DFT results

Sn₃SiGe₂ (space group Imm2, orthorhombic), (001) plane strained biaxially by +2% | PBE | E(ε) − E(0) 5.579 meV atom⁻¹ | mean in-plane stress (negative in compression) 1.470 GPa
BiAsSe₂Te (space group R3m, rhombohedral) | PET-MAD-S 1.6+D3(BJ) (machine-learned potential) (remark: without LO-TO splitting) | highest Γ-point phonon frequency 213 cm⁻¹
α-Zr (space group P6₃/mmc, hexagonal) | PBEsol | (ρλ)_ab 15.05 10⁻¹⁶ Ω m² | (ρλ)_c 9.365 10⁻¹⁶ Ω m²
Ga₂TeSe, isolated sheet | r2SCAN+D3(BJ) (remark: doubtful: it includes the strain energy of another functional's geometry) | formation energy from the elements -0.48 eV/atom